## YOs$_{2}$ [Fd-3m, cubic]
r2SCAN meta-GGA results
D$_{calc}$: 14.51 g/cm3
E$_{coh}$: 7.07 eV/atom
N(E$_{F}$): 1.046 per eV per atom

## Co$_{3}$AlO$_{6}$ [Pc, monoclinic]
r2SCAN meta-GGA results
D$_{calc}$: 5.89 g/cm3
decomposition energy (negative if stable): 11 meV per atom
E$_{coh}$: 5.29 eV/atom

## BaSrMgIrO$_{6}$ [F-43m, cubic]
r2SCAN meta-GGA results
D$_{calc}$: 7.01 g/cm3
decomposition energy (negative if stable): 7 meV per atom
E$_{coh}$: 5.28 eV/atom

## TlInO2 [Ima2]
r2SCAN meta-GGA results
D$_{calc}$: 7.85 g/cm3
decomposition energy (negative if stable): 122 meV per atom
E$_{coh}$: 3.83 eV/atom

## Rh$_{6}$VO$_{4}$(PO$_{4}$)$_{5}$ [Amm2, orthorhombic]
r2SCAN meta-GGA results
D$_{calc}$: 5.12 g/cm3
decomposition energy (negative if stable): 14 meV per atom
E$_{coh}$: 5.13 eV/atom

## Hf$_{4}$InSnC$_{2}$ [P-6m2, hexagonal]
r2SCAN meta-GGA results
D$_{calc}$: 11.55 g/cm3
decomposition energy (negative if stable): -4 meV per atom
E$_{coh}$: 6.62 eV/atom
N(E$_{F}$): 0.31 per eV per atom

## Cs$_{2}$CdSiSe$_{4}$ [C2/c, monoclinic]
r²SCAN+rVV10 results
D$_{calc}$: 4.52 g/cm3
decomposition energy (negative if stable): 3 meV per atom
E$_{coh}$: 3.38 eV/atom

## Li2MgBi [Fm-3m]
r²SCAN+rVV10 results
D$_{calc}$: 4.98 g/cm3
decomposition energy (negative if stable): 155 meV per atom
E$_{coh}$: 2.25 eV/atom
N(E$_{F}$): 0.32 per eV per atom

## CrTiVO$_{6}$ [P4$_{2}$nm, tetragonal]
r²SCAN+U results
D$_{calc}$: 4.55 g/cm3
decomposition energy (negative if stable): 52 meV per atom

## Fe4Ni5 [I4/mmm]
r2SCAN meta-GGA results
D$_{calc}$: 8.54 g/cm3
decomposition energy (negative if stable): 30 meV per atom
E$_{coh}$: 4.73 eV/atom
N(E$_{F}$): 0.98 per eV per atom

## Hf$_{4}$Te$_{3}$Se$_{5}$ [R3m, rhombohedral]
r2SCAN meta-GGA results
D$_{calc}$: 7.27 g/cm3
decomposition energy (negative if stable): 32 meV per atom
N(E$_{F}$): 0.01 per eV per atom

## PdAu$_{3}$Be$_{3}$ [R3c, rhombohedral]
DFT (PBEsol) results
D$_{calc}$: 13.00 g/cm3
decomposition energy (negative if stable): 123 meV per atom
N(E$_{F}$): 0.28 per eV per atom

## MgTiB4 [Pmmm]
r2SCAN meta-GGA results
D$_{calc}$: 3.57 g/cm3
decomposition energy (negative if stable): 60 meV per atom
E$_{coh}$: 5.78 eV/atom
N(E$_{F}$): 0.29 per eV per atom

## NbSbF$_{10}$ [P-1, triclinic]
r²SCAN+rVV10 results
D$_{calc}$: 3.94 g/cm3
decomposition energy (negative if stable): -6 meV per atom
E$_{coh}$: 4.40 eV/atom

## Sc$_{3}$NbN$_{4}$ [Pm-3m, cubic]
r2SCAN meta-GGA results
D$_{calc}$: 5.34 g/cm3
decomposition energy (negative if stable): 52 meV per atom
E$_{coh}$: 6.68 eV/atom
N(E$_{F}$): 0.20 per eV per atom

## Sn$_{2}$Se$_{3}$ [Pnma, orthorhombic]
r²SCAN+rVV10 results
D$_{calc}$: 5.84 g/cm3
decomposition energy (negative if stable): 6 meV per atom
E$_{coh}$: 3.46 eV/atom

## Na5(BrO3)4F·2H2O [I4]
r²SCAN+rVV10 results
D$_{calc}$: 2.64 g/cm3
E$_{coh}$: 3.05 eV/atom

## Mg$_{3}$Ga$_{2}$B$_{10}$ [P6/mmm, hexagonal]
r2SCAN meta-GGA results
D$_{calc}$: 3.80 g/cm3
decomposition energy (negative if stable): 199 meV per atom
E$_{coh}$: 4.81 eV/atom
N(E$_{F}$): 0.16 per eV per atom

## MgAg$_{2}$SiPo$_{4}$ [I-4, tetragonal]
r2SCAN meta-GGA results
D$_{calc}$: 6.63 g/cm3
decomposition energy (negative if stable): 90 meV per atom
E$_{coh}$: 2.72 eV/atom

## SmAgBi$_{2}$ [P4/nmm, tetragonal]
r2SCAN meta-GGA results
D$_{calc}$: 10.41 g/cm3
decomposition energy (negative if stable): 14 meV per atom
N(E$_{F}$): 0.36 per eV per atom

## LaMg$_{9}$Pd$_{2}$ [I4$_{1}$/amd, tetragonal]
r2SCAN meta-GGA results
D$_{calc}$: 3.67 g/cm3
decomposition energy (negative if stable): 27 meV per atom
E$_{coh}$: 2.61 eV/atom
N(E$_{F}$): 0.61 per eV per atom

## VW$_{2}$B$_{6}$ [R-3m, rhombohedral]
r²SCAN+rVV10 results
D$_{calc}$: 10.16 g/cm3
decomposition energy (negative if stable): 8 meV per atom
E$_{coh}$: 7.12 eV/atom
N(E$_{F}$): 0.27 per eV per atom

## Y$_{3}$Ge$_{2}$C$_{12}$ [P-3m1, trigonal]
rev-vdW-DF2 results
D$_{calc}$: 4.15 g/cm3
decomposition energy (negative if stable): 20 meV per atom
N(E$_{F}$): 0.14 per eV per atom

## rippite (KNbSi$_{2}$O$_{7}$)
r2SCAN meta-GGA results
D$_{calc}$: 3.19 g/cm3
decomposition energy (negative if stable): -12 meV per atom
E$_{coh}$: 6.26 eV/atom

## Ba$_{3}$SrHf$_{4}$O$_{12}$ [Im-3m, cubic]
r2SCAN meta-GGA results
D$_{calc}$: 8.09 g/cm3
decomposition energy (negative if stable): 11 meV per atom
E$_{coh}$: 7.01 eV/atom

## FeVO4 [I41md]
r²SCAN+U results
D$_{calc}$: 4.69 g/cm3
experiment: FeVO4 (P-1): density = 3.6 g/cm³

## BeGe$_{4}$Te$_{5}$ [P3m1, trigonal]
r²SCAN+rVV10 results
D$_{calc}$: 5.85 g/cm3
decomposition energy (negative if stable): 56 meV per atom
E$_{coh}$: 3.34 eV/atom

## SnSe$_{2}$ [Fd-3m, cubic]
r2SCAN meta-GGA results
D$_{calc}$: 5.62 g/cm3
decomposition energy (negative if stable): 6 meV per atom
E$_{coh}$: 3.19 eV/atom
experiment: SnSe2 (P-3m1): cohesive energy = 3.03 eV per atom (heats of formation); SnSe2 (trigonal, P-3m1): density = 6.01 g/cm³

## MgIn$_{2}$O$_{4}$ [P4$_{1}$22, tetragonal]
r2SCAN meta-GGA results
D$_{calc}$: 6.03 g/cm3
decomposition energy (negative if stable): 27 meV per atom
E$_{coh}$: 4.70 eV/atom

## TaB$_{2}$ [P6$_{3}$/mmc, hexagonal]
r2SCAN meta-GGA results
D$_{calc}$: 10.77 g/cm3
E$_{coh}$: 7.07 eV/atom
N(E$_{F}$): 0.534 per eV per atom
experiment: TaB2 (P6/mmm): density = 12.5 g/cm³ (given as specific gravity), cohesive energy = 502.9 kcal/mol (derived from the formation enthalpy)

## LaCu$_{9}$Zn$_{4}$ [I4/mcm, tetragonal]
r2SCAN meta-GGA results
D$_{calc}$: 8.18 g/cm3
decomposition energy (negative if stable): -3 meV per atom
E$_{coh}$: 3.37 eV/atom
N(E$_{F}$): 0.46 per eV per atom

## Y$_{5}$Cd$_{2}$Bi [I4/mcm, tetragonal]
r2SCAN meta-GGA results
D$_{calc}$: 6.37 g/cm3
decomposition energy (negative if stable): 20 meV per atom
E$_{coh}$: 3.60 eV/atom
N(E$_{F}$): 0.66 per eV per atom